First-principles data

We ran rev-vdW-DF2//r2SCAN+rVV10 on the reaction Co(CO)3(NO) → O* + C3CoNO3* at a full inhibitor layer of aniline (bound by aniline → C6H6N* + ½ H2; 4.5 per nm²) on bare TiN(100) slab (supercell area of 1.78 nm²) (remark: not checked against measurements) and found that its transition-state level, with the zero of energy at the separated reactants is 2.26 eV, its barrier height measured from the adsorbed state is 2.50 eV, its change in transition-state energy due to the inhibitor (inhibited − uninhibited, most favorable site on each) is 3.50 eV and its energy of the adsorbed products relative to the separated reactants is 0.64 eV.

When the reaction Ru(EtCp)2 → RuC14H17* + H* (Ru(EtCp)2 = bis(ethylcyclopentadienyl)ruthenium) at a full inhibitor layer of (dimethylamino)trimethylsilane (bound by SiMe3(NMe2) → SiC3H9* + C2H6N*; 0.7 per nm²) on dehydrated surface of amorphous SiO₂ bearing strained, exposed Si centers and 1.4 free OH groups per square nanometer (supercell area of 1.45 nm²) is calculated with optB88-vdW//r2SCAN+rVV10 (remark: not checked against measurements; an unconfirmed saddle; one patch of a glass that a learned potential made; the slab has a lower form), the transition-state level, with the zero of energy at the separated reactants is 0.80 eV and the barrier height measured from the adsorbed state is 2.15 eV.

When the reaction NiCp2 → C10H9Ni* + H* (by C-H scission; NiCp2 = bis(cyclopentadienyl)nickel) at a full inhibitor layer of aniline (bound by aniline → C6H6N* + ½ H2; 5.4 per nm²) on clean (111) surface of copper (supercell area of 1.48 nm²) is calculated with optB88-vdW//r2SCAN+rVV10 (remark: not checked against measurements; a surface atom is drawn up, over an unknown barrier; from a constrained structure, not a true saddle; its electronic state is in doubt), the transition-state level, with the zero of energy at the separated reactants is 2.27 eV, the barrier height measured from the adsorbed state is 2.81 eV and the change in transition-state energy due to the inhibitor (inhibited − uninhibited, most favorable site on each) is 2.33 eV.

When the reaction O-H* + LaCp3 → O-La(C5H5)2* + CpH (LaCp3 = tris(cyclopentadienyl)lanthanum) at a full inhibitor layer of butanethiol (bound by BuSH + OH* → C4H9S* + H2O; 3.3 per nm²) on a-HfO₂ (6.7 OH/nm²) (supercell area of 1.19 nm²) is calculated with HSE06-D3(BJ)//r2SCAN+rVV10 (remark: not checked against measurements; one patch of a glass that a learned potential made; the inhibitors move aside, over an unknown barrier), the transition-state level, with the zero of energy at the separated reactants is 0.71 eV, the barrier height measured from the adsorbed state is 1.91 eV, the change in transition-state energy due to the inhibitor (inhibited − uninhibited, most favorable site on each) is 2.05 eV, the energy of the adsorbed products relative to the separated reactants is 0.31 eV and the overall energy change of reaction from isolated reactants to isolated products is 0.33 eV.